DFT results

| formula | system | method | remark | segregation energy from substitutional solution in the TiSi2 bulk (negative when the solute is bound) [eV] |
|---|---|---|---|---|
| B substituting for Si at the (113) twin boundary in C54 TiSi2 | substituting for Si 1.2 Å from the boundary plane, one solute atom per 0.72 nm², with a the shortest axis and c the longest | DFT (r2SCAN) | not checked against measurements; the solute relaxes over 1 Å off that site | -1.70 |